Calculated properties

According to r2SCAN ΔSCF, an O atom (of a hydroxyl; neighbours Zn at 2.08 Å (which has 4 O), In at 2.20 Å (5 O), In at 2.21 Å (6 O); H at 0.975 Å; 0.98 Å from the defect) at interstitial H (charge -1; as a hydroxyl; nearest metals In at 2.5 Å, Zn at 2.5 Å, In at 2.8 Å, Ga at 2.9 Å and In at 3.0 Å) in amorphous InGaZnO4 of low density (4.75 g/cm³) (remark: a learned potential made the glass; metals trap two of the electrons, and in HSE06 such forms are almost never as stable as charge +1; without the cell's charged background, about 0.2 eV higher per unit of positive charge) has an O 1s XPS binding energy shift vs. the mean over O atoms in the defect-free film of 1.61 eV. According to PBEsol ΔSCF on r2SCAN geometries, a complex of a Zr dopant on a Si site and the O self-interstitial in alpha-quartz silica (charge 0, atom: O with 1 O at 1.52 Å and 1 Zr at 2.04 Å, part of the defect) (remark: such values missed their lab check; less sure, as charge may have moved towards the hole) has an O 1s core-electron binding energy shift (ΔCEBE) relative to the pristine lattice of 0.23 eV.